Computed values

EuBrCl [Pnma, No. 62] by DFT (PBE) => volume per atom 27 A^3/atom